* intermetallic Ru$_{3}$RhSn$_{8}$ (P422, No. 89): SevenNet-0 (machine-learned potential) energy of formation -0.29 eV per atom
* MgHgZn2S4 (R3m): DFT (LDA) energy of formation -0.86 eV per atom
* Co$_{6}$In$_{2}$CN (Fm$\bar{3}$m, No. 225): DFT-PBEsol energy of formation -0.09 eV per atom
* Re$_{2}$S$_{3}$Te (Pm, No. 6): rVV10 energy of formation -0.29 eV per atom
* iron rhodium silicide (FeRhSi$_{2}$) (P4/mmm, No. 123): DFT-r2SCAN energy of formation -0.35 eV per atom
* nickel copper germanide (Ni$_{3}$Cu$_{2}$Ge) (Cmmm, No. 65): DFT-r2SCAN energy of formation -0.11 eV per atom
* magnesium silicide (Mg$_{2}$Si$_{3}$) (Pnnm, No. 58): DFT-r2SCAN energy of formation 0.32 eV per atom
* tantalum tungsten carbide (TaWC) (Cm, No. 8): DFT-PBEsol energy of formation -0.41 eV per atom
* silver bismuth gallium selenide (Ag$_{2}$BiGaSe$_{4}$) (I$\bar{4}$, No. 82): DFT-PBEsol energy of formation -0.25 eV per atom
* zinc copper oxide (ZnCu$_{3}$O$_{4}$) (Pmm2, No. 25): DFT-r2SCAN (remark: doubtful: it includes the strain energy of another functional's geometry) energy of formation -0.85 eV per atom
* InGeGaTe$_{3}$ (I4mm, No. 107): DFT-PBEsol energy of formation -0.18 eV per atom
* La3YC8 (Immm): TPSS (remark: doubtful: it includes the strain energy of another functional's geometry) energy of formation -0.37 eV per atom
* cesium potassium sodium selenide (CsKNa$_{2}$Se$_{2}$) (P4mm, No. 99): DFT-r2SCAN energy of formation -1.30 eV per atom
* silver arsenide (AgAs$_{3}$) (R$\bar{3}$m, No. 166): DFT-HSE06 energy of formation 0.22 eV per atom
* Cs$_{4}$OCl$_{2}$ (I4/mmm, No. 139): DFT-PBEsol energy of formation -1.56 eV per atom
* intermetallic WPtRh (I4mm, No. 107): DFT-HSE06 energy of formation -0.30 eV per atom
* hafnium vanadium oxide (HfV$_{2}$O$_{4}$) (I4$_{1}$/amd, No. 141): DFT-r2SCAN energy of formation -2.86 eV per atom
* WC-type tantalum(IV) carbide: RPA@r2SCAN energy of formation -0.28 eV per atom [measured: TaC (NaCl type, Fm-3m): formation enthalpy = -34.2 kcal/mol, or -0.742 eV/atom (298 K)]
* Ti$_{3}$RuPt$_{2}$Fe$_{3}$Al$_{3}$ (Imm2, No. 44): DFT-r2SCAN (remark: doubtful) energy of formation -0.71 eV per atom
* Cd₃SSeTe₂Zn (No. 8): r2SCAN+D3(BJ) (remark: doubtful: it includes the strain energy of another functional's geometry) energy of formation -0.63 eV per atom
* barium silver telluride (BaAg$_{2}$Te$_{2}$) (P$\bar{3}$m1, No. 164): WC energy of formation -0.68 eV per atom
* Cd4Zn2SeS3Te2 (C2): DFT-PBEsol energy of formation -0.54 eV per atom
* Cd$_{4}$SnSiO$_{8}$ (I$\bar{4}$, No. 82): DFT-r2SCAN energy of formation -1.68 eV per atom
* Cd$_{5}$SSe$_{3}$Te (Imm2, No. 44): SG4 energy of formation -0.48 eV per atom
* intermetallic V$_{2}$MoAl (P4$_{2}$/mmc, No. 131): DFT-PBEsol energy of formation -0.17 eV per atom
* magnesium platinum silicide (MgPt$_{2}$Si) (I4/mmm, No. 139): AM05+SOC (remark: doubtful: it includes the strain energy of another functional's geometry) energy of formation -0.58 eV per atom
* double perovskite Ba$_{2}$YSbO$_{6}$ (Fm$\bar{3}$m, No. 225): DFT-r2SCAN energy of formation -3.02 eV per atom
* hafnium titanium germanide (HfTiGe$_{2}$) (R$\bar{3}$m, No. 166): optB88-vdW energy of formation -0.54 eV per atom
* NbIr (Cmmm): DFT-PBEsol energy of formation -0.50 eV per atom
* Cu$_{2}$HgGeSe$_{2}$Te$_{2}$ (Fmm2, No. 42): DFT (LDA) (remark: doubtful: it includes the strain energy of another functional's geometry) energy of formation -0.13 eV per atom
* cesium thallium niobium telluride (CsTl$_{2}$NbTe$_{4}$) (I$\bar{4}$2m, No. 121): LAK (remark: doubtful: it includes the strain energy of another functional's geometry) energy of formation -0.63 eV per atom
* Ti2PtRe (P4/mmm): optB86b-vdW energy of formation -0.71 eV per atom